[harmonic transition-state theory on RPBE//rev-vdW-DF2] reaction Ru(C6H6)(chd)* → Ru(chd)* + C6H6* on Ru(0001) precovered with 7.5 NH per nm², 1.59 nm² cell, chd: 1,3-cyclohexadiene (remark: the path may rise further; only an estimate, as no saddle converged; may be too fast, as any rise to the separated fragments isn't counted): common logarithm of the reaction probability per surface collision from the gas phase at 300 °C, layer blocking not included = -26.2
[harmonic transition-state theory on rev-vdW-DF2] decomposition of surface-bound HCOOH to surface-bound CHOH and O on Mo(110) with 5.3 coadsorbed Br atoms per nm², slab area 1.12 × 10⁻¹⁴ cm² per cell (remark: this method missed its lab check on clean surfaces' barriers; the barrier may be too high, as the path starts above the reactants' lowest state; any barrier to entering the layer is left out): common logarithm of the reaction probability per surface collision from the gas phase at 300 °C, layer blocking not included = 0.0
[harmonic transition-state theory on optB88-vdW//rev-vdW-DF2] decomposition of Si2H6* into SiH3SiH2* and H* over the Mo/Si-terminated (110) facet of MoSi2 in its tetragonal phase (remark: the same calculation in rev-vdW-DF2 missed its lab check on barriers; it probably has a faster way to split): log10 γ at 300 °C, γ = reaction probability per gas-surface collision = 0.0
[harmonic transition-state theory on rev-vdW-DF2] scission of surface-bound RhCl(CO)2 into surface-bound RhCl(CO) and CO on Rh(111) predosed with Cl to 6.0 atoms/nm², slab area 1.01 × 10⁻¹⁴ cm² per cell (remark: this method missed its lab check on clean surfaces' barriers; any barrier to entering the layer is left out; may be too fast, as any rise to the separated fragments isn't counted): common logarithm of the reaction probability per surface collision from the gas phase at 300 °C, layer blocking not included = 0.0